Simulation summary

Os2FeSn (Fm-3m) was studied in DFT-PBEsol, where its lowest optical phonon at the zone centre (negative if imaginary) equals 136.7 cm⁻¹.
Ca3PbF8 (P4/mmm) was studied in DFT-PBE, where its lowest optical phonon at the zone centre (negative if imaginary) equals 58.80 cm⁻¹, its mean electronic relative permittivity equals 2.548, its long-wavelength refractive index (mean over directions) equals 1.596 and its birefringence (extraordinary less ordinary index) equals -0.019.
Na6MnO4 (P6_3mc) was studied in PET-OMat-S (machine-learned potential), where its lowest optical phonon at the zone centre (negative if imaginary) equals 74.58 cm⁻¹.
Within PW91, LaYO3 (P3m1) is found to have a lowest optical phonon at the zone centre (negative if imaginary) of 118.3 cm⁻¹.